Calculated properties

In₂Pt (#225), +2.4% isotropic strain within the (111) plane | HSE06 | theoretical energy gap: 0.00 eV
SnCd₃S₄ (#121) | PBEsol (remark: without LO-TO splitting) | maximum zone-center phonon frequency (no LO-TO splitting): 278 cm⁻¹
Hg4CdSeTe4 (R3m) | r²SCAN | formation energy per atom: -0.27 eV per atom
NiAs-type barium oxide, -2% isotropic strain within the (101̄0) plane | vdW-DF2 | volume: 21.6 Å3/atom